Computed values

rev-vdW-DF2//r²SCAN+rVV10 predicts that the reaction O-H* + HfCl4 → O-HfCl3* + HCl (first ligand exchange) on La2O3 (0001) (hexagonal, hydroxylated, 10.0 OH/nm²) (1.20 nm² cell) (remark: r2SCAN+rVV10 missed its lab check on barriers; a higher saddle may lie on the way; a lower path may exist; other bonds change too; the saddle may be that of another motion) has an energy barrier measured from the adsorbed state of 1.81 eV, a transition state energy with respect to the isolated reactants of -1.65 eV and a ΔE‡_rev (referenced to an intermediate) of 1.74 eV.
r²SCAN+rVV10 gives the reaction O-H* + (O)2Ti(OiPr)2* → (O)3Ti(OiPr)* + iPrOH (later ligand exchange; following O-H* + Ti(OiPr)4 → O-Ti(OiPr)3* + iPrOH and then O-H* + O-Ti(OiPr)3* → (O)2Ti(OiPr)2* + iPrOH; the grafted Ti is bonded to two O of the surface) on hydroxylated anatase TiO2(001) with 4.7 terminal OH/nm² (1.28 nm² cell) (remark: this method missed its lab check on barriers; may be largely strain) an E_act of 0.42 eV, a reverse barrier from the adsorbed products of 0.13 eV and a max(Ej − Ei) over all states i and later states j of the reaction path, including the desorbed state of 1.06 eV.
ωB97M-V//r²SCAN+rVV10 predicts that the reaction O-H* + APTES → O-Si(OEt)2(C3H8N)* + EtOH (APTES = (3-aminopropyl)triethoxysilane) on a-Al2O3 with a surface OH coverage of 7.2 per nm² (1.11 nm² cell) (remark: r2SCAN+rVV10 missed its lab check on barriers; crowded by its periodic images; one patch of a glass that a learned potential made; the slab has a lower form) has a reaction barrier from the adsorbed state of 1.40 eV and a TS energy relative to separated reactants of -1.00 eV.
r²SCAN+rVV10 gives the reaction F* + H* → HF (ligand's removal by adsorbed hydrogen; following HF → F* + H*) on bare Mo(110) (1.12 nm² cell) (remark: not checked against measurements) an E_act of 2.00 eV, a reverse barrier from the adsorbed products of 0.12 eV and a max(Ej − Ei) over all states i and later states j of the reaction path, including the desorbed state of 2.30 eV.
r²SCAN+rVV10 gives the etch step (*O)2SiCl2 + HF(g) → (*O)SiCl2F + *OH (HF breaking the Si-O back bond) on α-quartz SiO2(0001) surface with 9.7 geminal OH groups per nm² (1.44 nm² cell) (remark: this method missed its lab check on barriers) an activation energy Ea with respect to the adsorbed reactant state of 1.52 eV, a barrier height relative to the separated reactants of 1.02 eV and a ΔE‡_rev of 1.03 eV.
HSE06-D3(BJ)//r²SCAN+rVV10 gives the etch step (*Si)2(*SiH)GeF + HF(g) → (*Si)2GeF2 + *SiH2 (HF breaking the Ge-Si dimer bond; Ge in place of the reacting Si atom) on H-terminated Si(100)-(2×1), one H per dimer atom (1.18 nm² cell) (remark: r2SCAN+rVV10 missed its lab check on barriers) an energy barrier from the adsorbed state of 1.62 eV, a TS energy relative to separated reactants of 1.22 eV and a backward reaction barrier of 1.74 eV.
ωB97M-V//r²SCAN+rVV10 gives the reaction O-H* + SiMe3(NMe2) → O-SiMe3* + HNMe2 (SiMe3(NMe2) = (dimethylamino)trimethylsilane) on GaN(0001), with OH on three in four of the top Ga atoms and H2O on the rest (1.05 nm² cell) (remark: r2SCAN+rVV10 missed its lab check on barriers; the polar slab has an unscreened field; the saddle may be that of another motion; the slab has a lower form) a reaction barrier from the adsorbed state of 1.31 eV and a TS energy relative to separated reactants of 0.66 eV.
optB88-vdW//r²SCAN+rVV10 gives the reaction Ru(cymene)(chd) → C16H21Ru* + H* (by C-H scission; Ru(cymene)(chd) = (1,3-cyclohexadiene)(p-cymene)ruthenium) on Cu2O(100) with 5.6 bridging OH per 100 Å² (model for the native oxide on copper) (1.43 nm² cell) (remark: r2SCAN+rVV10 missed its lab check on barriers; a lower path may exist; crowded by its periodic images) a reaction barrier from the adsorbed state of 1.61 eV.
HSE06-D3(BJ)//r²SCAN+rVV10 gives the reaction O-H* + HfCp2Cl2 → O-Hf(C5H5)Cl2* + CpH (HfCp2Cl2 = dichlorobis(cyclopentadienyl)hafnium) on β-Si3N4(0001) with 6.0 OH/nm² and 6.0 NH/nm² (1.50 nm² cell) (remark: r2SCAN+rVV10 missed its lab check on barriers; the slab has a lower form) a reaction barrier from the adsorbed state of 1.71 eV and a TS energy relative to separated reactants of 0.83 eV.
r²SCAN+rVV10 gives the reaction Si2H5* + H* → SiH2* + SiH4(g) (elimination from an adsorbed fragment; the group's SiH3 leaves with the other site's H, and its Si atom bonds to that site) at the two atoms of one dimer (Ge-Si2H5 and Ge-H) on otherwise H-covered Si(001)-2×1 (2.36 nm² cell) (remark: not checked against measurements; a lower path may exist) an E_act of 2.32 eV, a reverse barrier from the adsorbed products of 1.36 eV and a max(Ej − Ei) over all states i and later states j of the reaction path, including the desorbed state of 2.32 eV.
rev-vdW-DF2//r²SCAN+rVV10 gives the reaction Hf(OiPr)4 → Hf(OiPr)3* + OiPr* (with further changes of bonds; Hf(OiPr)4 = tetraisopropoxohafnium) on bare C54-TiSi2(001) (1.57 nm² cell) (remark: r2SCAN+rVV10 missed its lab check on barriers; a higher saddle may lie on the way; a lower path may exist; includes a rearrangement of the surface; other bonds change too; the slab has a lower form) a reaction barrier from the adsorbed state of 0.70 eV.
rev-vdW-DF2//r²SCAN+rVV10 predicts that the reaction Ru(dmbd)(CO)3 → Ru(CO)3* + dmbd* (Ru(dmbd)(CO)3 = tricarbonyl(2,3-dimethylbutadiene)ruthenium) at a full inhibitor layer of acetylacetone (enol) (bound by Hacac → C5H7O2* + ½ H2; 3.4 per nm²) on TiN(100) (clean surface) (1.78 nm² cell) (remark: not checked against measurements; from a constrained structure, not a true saddle; its electronic state is in doubt) has a reaction barrier from the adsorbed state of 6.61 eV.
ωB97M-V//r²SCAN+rVV10 gives the reaction O-H* + Hf(NEtMe)4 → O-Hf(NEtMe)3* + HNEtMe (first ligand exchange) on monoclinic HfO2(-111) with hydroxyl coverages of 2.3 OH/nm² (terminal) and 2.3 OH/nm² (bridging) (1.31 nm² cell) (remark: r2SCAN+rVV10 missed its lab check on barriers; a lower path may exist) an energy barrier measured from the adsorbed state of 0.28 eV, a transition state energy with respect to the isolated reactants of -2.63 eV and a reverse barrier from the adsorbed products of 0.87 eV.
rev-vdW-DF2//r²SCAN+rVV10 gives the reaction WF6 → WF5* + F* on clean Ru(0001) (1.01 nm² cell) (remark: r2SCAN+rVV10 missed its lab check on barriers; a higher saddle may lie on the way) a reaction barrier from the adsorbed state of 0.08 eV and a TS energy relative to separated reactants of -0.54 eV.
r²SCAN+rVV10 gives the reaction PhNMe2 → C8H10N* + H* (by C-H scission; PhNMe2 = N,N-dimethylaniline) on clean Cu(111) (0.88 nm² cell) (remark: this method missed its lab check on barriers) a reaction barrier from the adsorbed state of 1.17 eV and a TS energy relative to separated reactants of -0.15 eV.
r²SCAN+rVV10 gives the reaction Ru(acac)2(CO)2 → Ru(acac)(CO)2* + acac* (Ru(acac)2(CO)2 = bis(acetylacetonato)dicarbonylruthenium) on clean W(110) (1.48 nm² cell) (remark: this method missed its lab check on barriers; crowded by its periodic images; the adsorbed molecule has a nearly broken bond; the saddle covers only part of the step) a reaction barrier from the adsorbed state of -0.01 eV.